Simulation summary

crystal	symmetry	system	experiment	theory	remark	result
cubic LaAlO3	Pm-3m	-	LaAlO3 (R-3c): static permittivity 23.4 (single crystal, microwave)	GGA-PBE	-	ε(0) 41.3
TiVMnCu	P4mm	-	-	GGA-PBE	-	DOS within ~0.2 eV of EF 1.066 states/eV per atom; mean Fermi velocity ⟨vF⟩ 2.217 10⁵ m/s
In6PAs5	P3m1	-	-	DFT-LDA	doubtful: it includes the strain energy of another functional's geometry	ΔEf -0.20 eV per atom
Zn3SSe2	P3m1	+1% uniaxial strain along [1-100], other dimensions held	-	PET-OMat-S+D3(BJ) (machine-learned potential)	-	strain energy 0.787 meV/atom; σ_uniaxial (tensile > 0) 1.138 GPa
Sr₂HfTiO₆	P4/mmm	+4.5% equibiaxial strain in (110)	-	GLLB-SC	doubtful	harmonic mean of the directional hole effective masses 1.734 m0
Ta₃VS₁₀	Pmm2	at 2 GPa	-	GGA-PBE	-	lattice parameter along the a axis 4.587 Å; b 8.769 Å; lattice constant c 7.517 Å; density 5.022 g/cc; mean nearest-neighbour (NN) spacing 2.306 Å; shortest Ta–neighbor distance in the first coordination shell 2.245 Å
Sn₂AsBr	Pmn2₁	+2% equibiaxial strain in (010)	-	HSE	-	computed band gap 0.84 eV
scandium tantalate	P4̄m2	-	-	PW91	-	computed minimum direct energy gap 2.966 eV
CdAuAlO₄	R3m	same cell size and shape as ZnAuAlO₄	-	GGA-PBEsol	-	DOS within ~0.2 eV of EF 0.245 states/eV per atom
sodium bisulfide	P2₁/m	shear strain of +5.4% between the [001] and [010] directions	-	GGA-PBEsol	without LO-TO splitting	ω_max(Γ) 2498 1/cm
antifluorite lithium telluride	-	-	-	rSCAN	-	computed minimum direct energy gap 3.701 eV
ZnHgSTe	R3m	-	-	MACE-MPA-0 (machine-learned potential)	-	atomic volume 28.3 Å³ per atom